DFT results

PBEsol predicts that Na2V3S6Te in P-62m, no. 189 (shear strain of +1.12% between the [0001] and [1-100] directions) has a density of states within about 0.4 eV of the Fermi energy of 0.403 states/eV per atom, a strain energy Es of 0.053 meV atom⁻¹ and a shear stress τ of 0.080 GPa.

PBE gives sinoite (disilicon dinitride oxide) (shear strain of +3% between the [001] and [100] directions) an average nearest-neighbour interatomic distance of 1.677 Å, a shortest O nearest-neighbour distance of 1.639 Å and a longest O bond length in the first coordination shell of 1.640 Å.

PBE gives VZn3 in Pm-3m (-4.5% biaxial strain in the (001) plane, other dimensions held) an average nearest-neighbour interatomic distance of 2.582 Å, a shortest V nearest-neighbour distance of 2.582 Å and a longest V bond length in the first coordination shell of 2.644 Å.

rSCAN gives TaSbO5 in Pmc21, no. 26 an effective mass of electrons of 0.49 m_e.

revPBE predicts that a sheet of TiSe2 has a density of states within about 0.2 eV of the Fermi energy of 0.254 states/eV per atom.

PBE+D3(BJ) gives Hf4S7Se in P3m1 (-0.75% biaxial strain in the (0001) plane) an effective mass of electrons of 0.48 m_e.

HSE06 predicts that TiNbCrN3 in P3m1, no. 156 has a total magnetic moment per atom of 0.43 Bohr magnetons per atom.

PBEsol predicts that NbCo in Pm-3m, no. 221 (+1% [111] uniaxial strain) has a total magnetic moment per atom of 0.00 Bohr magnetons per atom.